DFT results

The reaction MoF6 → MoF5* + F* at a full inhibitor layer of ethanol (bound by EtOH + OH* → C2H5O* + H2O; 5.4 per nm²), less one molecule per cell, on a-Al₂O₃ with an OH site density of 7.2 sites/nm² (1.11 nm² periodic slab model) was studied in optB88-vdW//r²SCAN+rVV10 (remark: not checked against measurements; one patch of a glass that a learned potential made; the inhibitors move aside, over an unknown barrier; the slab has a lower form), where its transition-state destabilization by the inhibitor (positive if raised), inhibited minus uninhibited surface at their respective best sites equals 1.15 eV.

The reaction Ru(tmm)(CO)3 → Ru(tmm)(CO)2* + CO (Ru(tmm)(CO)3 = tricarbonyl(trimethylenemethane)ruthenium) at a full inhibitor layer of (dimethylamino)trimethylsilane (bound by SiMe3(NMe2) + H* → SiC3H9* + C2H7N; 2.7 per nm²) on native oxide of molybdenum, modeled as amorphous MoO₃ with 4.1 OH per nm² (1.46 nm² periodic slab model) was studied in r²SCAN+rVV10 (remark: not checked against measurements; one patch of a glass that a learned potential made), where its transition-state destabilization by the inhibitor (positive if raised), inhibited minus uninhibited surface at their respective best sites equals 0.74 eV.